When TaTe3 in P21/m is calculated with r²SCAN+rVV10, the C_abs/V of a small sphere in water (400–700 nm) is 14 μm²/μm³ and the C_abs/V of a small sphere in water (700–1350 nm) is 5.8 μm²/μm³.
When WPt9In2 in P4/mmm is calculated with r2SCAN meta-GGA, the elastic stiffness C11 is 325 GPa, the elastic stiffness C12 is 202 GPa, the elastic stiffness C13 is 189 GPa, the elastic stiffness C33 is 310 GPa, the elastic stiffness C44 is 94.5 GPa and the elastic stiffness C66 is 109 GPa.
When BaAu2SnTe4 in I222 is calculated with r²SCAN+rVV10, the K is 24.6 GPa.
When Sr4Cr3O10 in I4/mmm is calculated with r²SCAN+U shifted to the HSE06 gap, the ordinary-ray index of refraction at a wavelength of 589 nm is 2.40 and the refractive index along the c axis at 589 nm is 3.70.